Calculated properties

Within HSE, zircon-type SmVO₄ (remark: 4f moments left out) is found to have a total magnetic moment per atom of 0.0 μB/atom.
Pd5Se8 (space group F-43m) was studied in r²SCAN, where its total magnetic moment per atom equals 0.0 μB/atom.
Within r2SCAN+U, Mn₄OF₆ (space group No. 137) is found to have a total magnetic moment per atom of 0.0 μB/atom.
Within r2SCAN+rVV10, Sc₂(SeO₃)(SeO₄)(TeO₃) (space group No. 14) is found to have a total magnetic moment per atom of 0.0 μB/atom.
Within r²SCAN, In₄GeSb₂Te (space group No. 121) is found to have a total magnetic moment per atom of 0.0 μB/atom.
Within r²SCAN, La3AsS6 (space group Cmc21) is found to have a total magnetic moment per atom of 0.0 μB/atom.
double perovskite NaGdMgWO₆ was studied in r2SCAN+U, where its total magnetic moment per atom equals 0.0 μB/atom.
Li₂Sn₂Se₃ (space group No. 12) was studied in r2SCAN+rVV10, where its total magnetic moment per atom equals 0.0 μB/atom.
pyrochlore In₂Ru₂O₇ was studied in r²SCAN (remark: the magnetic order is undecided), where its total magnetic moment per atom equals 0.0 μB/atom.
BaP₃ (space group No. 12) was studied in r²SCAN, where its total magnetic moment per atom equals 0.0 μB/atom.
Within HSEsol, Sr8Hg8OS15 (space group P1) is found to have a total magnetic moment per atom of 0.0 μB/atom.
Tl3BS3 (space group P21/m) was studied in r2SCAN+rVV10, where its total magnetic moment per atom equals 0.0 μB/atom.
Within HSE, ordered PbZr₀.₂Ti₀.₈O₃ (space group No. 35) is found to have a total magnetic moment per atom of 0.0 μB/atom.
Within r²SCAN, YIrZn2 (space group Cmcm) is found to have a total magnetic moment per atom of 0.0 μB/atom.
ScPd₅ (space group No. 191) was studied in r²SCAN, where its total magnetic moment per atom equals 0.0 μB/atom.
Within r²SCAN, MnZn8 (space group C2/m) is found to have a total magnetic moment per atom of 0.0 μB/atom.
Within r²SCAN, Ca₂Rh₂As (space group No. 43) is found to have a total magnetic moment per atom of 0.0 μB/atom.
Within r²SCAN, Y6Se3S2 (space group R-3m) is found to have a total magnetic moment per atom of 0.0 μB/atom.
Ti₅Si₄ (space group No. 62) was studied in r²SCAN, where its total magnetic moment per atom equals 0.0 μB/atom.
Hf₄GaN₂ (space group No. 194) was studied in r²SCAN, where its total magnetic moment per atom equals 0.0 μB/atom.
Within r2SCAN+rVV10, ReGa₃₁Sb₂₄As₈ (space group No. 8) is found to have a total magnetic moment per atom of 0.0 μB/atom.
Within r²SCAN, SrPd2Pt3 (space group P6/mmm) is found to have a total magnetic moment per atom of 0.0 μB/atom.
Within HSE06+D3, ScSbTe₃ (space group No. 160) is found to have a total magnetic moment per atom of 0.0 μB/atom.
Within r²SCAN, TiV₂B₄ (space group No. 71) is found to have a total magnetic moment per atom of 0.0 μB/atom.
Na2SiOS2 (space group Cmc21) was studied in r²SCAN, where its total magnetic moment per atom equals 0.0 μB/atom.
Within r²SCAN, Sc₁₅In₃₂GaO₇₂ (space group No. 143) is found to have a total magnetic moment per atom of 0.0 μB/atom.
V₃Pd₅ (space group No. 55) was studied in r²SCAN, where its total magnetic moment per atom equals 0.0 μB/atom.
HfGe₁₅Te₈Se₈ (space group No. 1) was studied in r²SCAN, where its total magnetic moment per atom equals 0.0 μB/atom.
Na₂UTiO₆ (space group No. 146) was studied in HSEsol, where its total magnetic moment per atom equals 0.0 μB/atom.
Within r²SCAN, TmMgAu (space group No. 189) (remark: 4f moments left out) is found to have a total magnetic moment per atom of 0.0 μB/atom.
Within B3LYP, rocksalt MgSe (space group No. 225) is found to have a total magnetic moment per atom of 0.0 μB/atom.
Cr₂F₅ (space group No. 15) was studied in r2SCAN+rVV10, where its total magnetic moment per atom equals 0.0 μB/atom.